First-principles data

## AgCu2Zn3 (space group P4/mmm), (110) surface, 4.0 Å film
HSE results
remark: doubtful: it includes the strain energy of another functional's geometry
E_surf: 1.06 J/m²

## Al₂CaPtZn(100) slab (space group I4mm), 12.4 Å thick film
mBEEF results
remark: doubtful: it includes the strain energy of another functional's geometry
E_surf: 1.22 J/m²